Calculated properties

Formula, Space group, System, Theory, Remark, Result
dissociative electron capture by gaseous PtF₂ to give PtF⁻ and atomic fluorine, -, -, PBE0-D3(BJ)//ωB97X-D3(BJ), not checked against measurements, reaction threshold energy from thermochemistry at 0 K 2.29 eV
gaseous tetrachlorooxotungsten (WOCl4), -, "W atom (bonded to O and 4 Cl), molecule in vacuo", r2SCAN+rVV10, -, length of the W–O bond 1.67 angstrom; length of the W–Cl bond 2.29 angstrom
β-gallium sesquioxide, C2/m, "arsenic on the oxygen site (As(O)), charge 0, spin 1/2, on the O site with 3 Ga at a mean 1.91 Å, about Cs symmetry, nucleus: Ga with 5 O at 1.94 to 2.17 Å and 1 As at 2.34 Å, 2.34 Å from the atom with the most spin, mean of 2 alike", DFT-HSE06, this charge is never the stable one; the isotropic part lacks core polarization, Fermi contact term for ⁶⁹Ga 80.5 MHz; ⁶⁹Ga anisotropic hyperfine parameter b (A∥ = a + 2b) 7.36 MHz
a Si vacancy near the interface of SiO2 on the polar faces of 4H-SiC, -, "0.7 Å into the 4H-SiC from interface 1, the Si face, (0001), of 4H-SiC against SiO2, at a site bonded to 3 C + 1 O", TASK, one site in one model; one charge is only metastable; not converged with the cell's size; the same calculation in HSE06 missed its lab check, -3/-4 CTL referenced to the 4H-SiC VBM 3.09 eV
amorphous 2:2:1 indium-gallium-zinc oxide, -, "In atom (with a share of the trapped electrons; neighbours O at 2.30, 2.31, 2.53 and 2.61 Å; nearest metal In at 2.99 Å; 3.05 Å from the defect) at interstitial H (charge -1; as a hydroxyl; nearest metals Ga at 2.4 Å, In at 2.4 Å, Zn at 2.5 Å, Zn at 2.7 Å and In at 3.1 Å)", HSE06 ΔSCF on r2SCAN geometries, "not checked against measurements; a learned potential made the glass; metals trap two of the electrons, and in HSE06 such forms are almost never as stable as charge +1; includes a lasting rearrangement of the glass; without the cell's charged background, about 0.2 eV higher per unit of positive charge", In 3d binding energy relative to the average for indium in the defect-free film -0.03 eV
amorphous In-Ga-Zn oxide (In:Ga:Zn = 3:1:1), -, "O atom (bonded to 4 In; 3.32 Å from the defect) at an O vacancy holding one H (charge -1; as H on metal; the missing O was bonded to 2 In and 2 Zn; nearest metals Ga at 1.6 Å, In at 1.6 Å, Zn at 2.1 Å, Ga at 3.2 Å and Zn at 3.4 Å)", DFT-r2SCAN, "such values missed their lab check; a learned potential made the glass; it may ionize in a larger cell; metals trap two of the electrons, and in HSE06 such forms are almost never as stable as charge +1", ¹⁷O quadrupolar coupling constant C_Q -2.07 MHz; ηQ 0.48
ordinary-density a-SiO₂ constructed with a bond-switching algorithm, -, "one CH4 molecule, at the minimum-energy site of one simulation cell, centre 2.83 Å from the closest atom of the guest-free glass, closest contact H···O = 2.39 Å", PBE0-D3(BJ) on r2SCAN+rVV10 geometries, not checked against measurements; the glass is a bond-switching model, "insertion energy (from the gas phase, negative when bound) -0.20 eV"
monoclinic SrIn₄, C2/m, "crystal structure from r²SCAN, cell edges b, c, a in order of increasing length", DFT-HSE06, -, "ρ·λ (constant-MFP model, with ρ taken as 3/Tr σ) 24.6 ×10⁻¹⁶ Ω m²"
cubic RhAl (rhodium aluminide), Pm3̄m, "manganese on an aluminum site at an antiphase domain boundary lying on (110), fault vector 1/2[11̄1], slid laterally off the ideal configuration", DFT-r2SCAN, -, "Bader charge on Mn at the site closest to the fault plane 0.78 e; nearest-neighbour distance of Mn at the site closest to the fault plane 2.578 angstrom; Q_Bader(Mn), far from the fault 0.84 e; shortest interatomic distance to Mn at a site far from the fault 2.616 angstrom; V_rel (far from the fault) 1.5 Å3"
clean Co(0001) surface, -, "reaction HfCp(NMe2)3 → Hf(NMe2)3* + C5H5* (HfCp(NMe2)3 = (cyclopentadienyl)tris(dimethylamido)hafnium), surface cell area 0.84 nm²", RPBE//r2SCAN+rVV10, not checked against measurements, "reaction energy with the products still adsorbed and the surface annealed, referenced to the separated reactants 0.46 eV"
Co_4 cluster on 1L-MoSe₂, -, "most stable configuration found, no reaction with the surface", rev-vdW-DF2, the same calculation in r2SCAN+rVV10 missed its lab check; rests on an intact structure that is metastable against reacting with the surface, island binding energy per atom with respect to well-separated adatoms (> 0 if bound) 0.66 eV; dissociation energy for loss of one atom as an isolated adatom 1.29 eV; formation energy per metal atom (reference: bulk metal) 2.18 eV; binding energy per atom relative to free atoms (positive = bound) 2.99 eV; binding energy relative to separate adsorbed clusters of 2 and 2 atoms (positive if bound) 1.25 eV
amorphous In-Ga-Zn oxide (In:Ga:Zn = 1:1:2), -, "36 Zn atoms, defect-free, quenched sample 6", LAK on r2SCAN geometries, such values missed their lab check; a learned potential made the glass, overall mean magnitude of the ⁶⁷Zn NMR quadrupolar coupling C_Q 21.9 MHz; ⁶⁷Zn QCC C_Q (mean magnitude over the 29 atoms with oxygen coordination number 4) 22.4 MHz; ⁶⁷Zn QCC C_Q (mean magnitude over the 7 atoms with oxygen coordination number 5) 19.8 MHz
Si(001) surface with a 2×1 surface unit cell and H termination, -, "reaction Ge2H6(g) + H* → GeH3* + GeH4(g) (exchange with a surface group; the molecule's Ge atom gives one of its own H atoms to the leaving group, and takes the surface's) at a surface Si atom, 2.36 nm² supercell", transition-state theory on HSE06-D3(BJ)//r2SCAN+rVV10, not checked against measurements; a lower path may exist, "log10 of the surface reaction rate constant in s⁻¹, starting from the adsorbed state, at 800 °C 4.8; log10 of the surface reaction rate constant in s⁻¹, starting from the adsorbed state, at 1000 °C 6.1"
interstitial O in amorphous InGaZnO4 (cooled at 3 K/ps), -, "at a site where it rests at charge 0 as a peroxide ion, with O bonded to Ga at 2.02 Å, In at 2.22 Å, and O bonded to In at 2.16 Å, In at 2.24 Å, Fermi level at the conduction band minimum, against ½O2", DD-PBE0, "a learned potential made the glass; not checked against measurements, and a related check on crystals missed; one site in one model", formation energy at charge 0 1.29 eV; formation energy at charge -2 -1.55 eV
wurtzite GaN alloyed with La at 33.3% of the cation sites, -, "relaxed lattice parameters and positions (zero stress), one Ga₃₂La₁₆N₄₈ SQS, no configurational averaging", DFT-HSE06, the same calculation in r2SCAN+rVV10 missed its lab check, "ordinary component of the high-frequency dielectric tensor, E ⊥ c 6.22; out-of-plane optical dielectric constant (parallel to c) 6.21"
the reaction Al(Me-amd)(CH3)* → Al(Me-amd)* + CH3* on Al-terminated θ-CuAl2(001) precovered with 8.2 N per nm², -, "1.46 nm² cell, Me-amd: N,N'-dimethylacetamidinate", RPBE//rev-vdW-DF2, this method puts whole depositions too far uphill; the surface itself rearranges; the search may have missed a lower arrangement of the layer; may include a further rebuilding of the surface, ΔE_rxn (species adsorbed separately) -0.10 eV
Al₂O₃ on (001) silicon, -, Al atom (bonded to 5 O at 1.79 to 2.04 Å; 1.9 Å into the amorphous Al2O3 from the interface) in a stack, DFT-HSE06, one small model of the interface, IAO partial charge on Al in the ground state 1.35 e
amorphous 1:2:1 indium-gallium-zinc oxide, -, "In atom (bonded to 6 O; 4.00 Å from the defect) at an O vacancy holding one H (charge -1; as H on metal; the missing O was bonded to 1 In and 2 Ga; nearest metals In at 1.6 Å, Ga at 1.7 Å, Ga at 2.0 Å, Zn at 3.4 Å and In at 3.8 Å)", DFT-r2SCAN, "such values missed their lab check, which had only other elements; a learned potential made the glass; metals trap two of the electrons, and in HSE06 such forms are almost never as stable as charge +1; the sign means little, as η is near 1", ¹¹⁵In nuclear quadrupole coupling constant (C_Q) 101 MHz; ηQ 0.99
α-Al2O3, R-3c, "Bi on Al's site, in its lowest form at each charge", DD-r2SCAN, not checked against measurements, "lowest principal elastic dipole moment at charge +2 and EF = Ev (positive sign: defect expands the lattice) 17.6 eV; intermediate principal component of the defect elastic dipole in charge state +2, Fermi energy at the valence-band maximum, positive for a defect that expands the host 17.6 eV; P1 in the +2 charge state for EF = Ev (elastic dipole principal values ordered P1 ≥ P2 ≥ P3, positive for dilatation of the crystal) 30.9 eV"
Zn(iPr-amd)(C2H5) adsorbed on Cu(111), -, "iPr-amd: N,N'-diisopropylacetamidinate", detailed balance with unit sticking on r2SCAN+rVV10//rev-vdW-DF2, "the same calculation in rev-vdW-DF2 missed its lab check on binding energies; some starts fell apart, so it may be short-lived", log10(k_des/s⁻¹) at 200 °C -1.1; log10(k_des/s⁻¹) at 300 °C 2.6; log10(k_des/s⁻¹) at 400 °C 5.1
reaction Ti(N(CH3)2)(Cp)* → Ti(N(CH3)2)* + (Cp)* on Al-terminated Al3Ti(110), -, -, rev-vdW-DF2, this method puts whole depositions too far uphill; the program warned about an electronic state, ΔE_rxn (species adsorbed separately) 1.56 eV
"a single Ag adatom on bare cubic TaN(100), distorted", -, unreacted with the surface, r2SCAN+rVV10, "this method missed its lab check; the slab's magnetism may be an artefact; a soft, vacancy-free slab, unlike the real crystal", "adatom adsorption energy vs. free atom, sign chosen so that positive means bound 2.02 eV"
wurtzite zinc monoxide, -, "silver on the zinc site (Ag(Zn)), M_tot = 2 μ_B at q = +1, M_tot = 1 μ_B at q = 0", HISS, this method missed its lab check, (+1/0) level relative to the valence band maximum 0.48 eV; (+1/0) level's depth below the conduction band minimum 2.98 eV
gas-phase ion-pair formation e⁻ + ZnMe(Me-amd) → Zn(Me-amd)⁺ + CH3⁻ + e⁻, -, "Me-amd: N,N'-dimethylacetamidinato", r2SCAN-D4//ωB97X-D3(BJ), not checked against measurements, reaction threshold energy from thermochemistry at 0 K 9.71 eV